Simulation summary

Q: What does r2SCAN meta-GGA give for the (10-14) face of PdBi<sub>2</sub>CaO<sub>6</sub> (R3) (O termination above 2 O, from the bulk band edges)?
A: The IP is 4.37 eV.

Task: estimate the HSE06 hybrid DFT result for the (V<sub>B</sub>–Si<sub>As</sub>) defect complex in cubic boron arsenide (F-43m).
Answer: complex binding energy (positive means attraction) for Fermi energy at the valence band edge 1.05 eV, complex binding energy (positive means attraction) for Fermi energy at mid-gap 0.24 eV, complex binding energy (positive means attraction) for Fermi energy at the conduction band edge -0.85 eV and complex binding energy (positive means attraction) for neutral pair from neutral constituents 1.05 eV

Q: What does r2SCAN+rVV10 give for the (0 0 1) face of AsO<sub>2</sub> (arsenic dioxide) (Pnma) (2 O (out of AsO<sub>2</sub>) termination above As, As (out of AsO<sub>2</sub>), 2 O, 2 O, AsO<sub>2</sub>, As, As and AsO<sub>2</sub>)?
A: The occupied surface-state level above the bulk VBM is 0.41 eV, the bulk CBM minus lowest unoccupied surface-state energy is 0.23 eV and the azimuthally averaged tensile surface stress is -0.9 N/m.

Q: What does r2SCAN meta-GGA give for the (2 0 1) face of V<sub>6</sub>MgO<sub>15</sub> (Cm) (MgO termination above O and, on the other side, O termination above V)?
A: The mean specific surface energy is 0.37 J m-2 and the mean tensile surface stress τ (in-plane average) is 0.3 N/m.

Q: What does r2SCAN+rVV10 with HSE06 band edges give for Li on Sr's site in SrCaSe2 (P4/nmm) (remark: further charges may be stable)?
A: The E<sub>ZPL</sub> (electron capture, initial charge 0) is 2.55 eV, the relaxation energy for electron capture in charge state 0 is 0.37 eV, the average vibrational quantum for electron capture by a centre of charge 0 is 23 meV, the Huang–Rhys factor (lower bound) for electron capture in the 0 charge state is 16.2, the classical barrier height E<sub>b</sub> for radiationless electron capture at defect charge 0 is 3.19 eV and the PL peak position for radiative electron capture by the 0 charge state is 2.18 eV.

Q: What does PBE0 give for C on Al's site in α-Al2O3 (R-3c) (remark: the host may rearrange around C_Al(-3))?
A: The E(-/3-) - E<sub>VBM</sub> is 6.47 eV.

Task: estimate the r2SCAN meta-GGA result for the (11-20) face of KCaBe<sub>2</sub>B<sub>2</sub>O<sub>6</sub>F (P-31c) (O termination above O and O).
Answer: surface energy per unit area 1.09 J m-2

Q: What does HSE06 hybrid DFT give for the (Zn<sub>Ga</sub>–Mg<sub>Ga</sub>) defect complex in beta-gallium oxide (C2/m) (remark: the host may rearrange around Mg_Ga–Zn_Ga(+1))?
A: The complex binding energy (positive means attraction) for Fermi level at the host's own trapped hole's level is 0.25 eV.